Simulation summary

Task: estimate the DFT (r2SCAN) result for an In atom (bonded to 4 O; 3.74 Å from the defect) at an O vacancy holding one H (charge -1; as H on metal; the missing O was bonded to 1 Ga and 3 Zn; nearest metals Ga at 1.7 Å, Zn at 1.8 Å, Zn at 2.1 Å, Ga at 3.7 Å and In at 3.7 Å) in low-density a-InGaZnO4 (ρ = 4.75 g/cm³) (remark: not checked against measurements; a learned potential made the glass; it may ionize in a larger cell; metals trap two of the electrons, and in HSE06 such forms are almost never as stable as charge +1; without the cell's charged background, about 0.2 eV higher per unit of positive charge; with the core hole its sign may differ).
Answer: initial-state In 1s binding-energy shift (relative to its element's mean in the defect-free film) 0.34 eV and initial-state In 1s binding-energy shift (relative to the same atom without the defect) 0.12 eV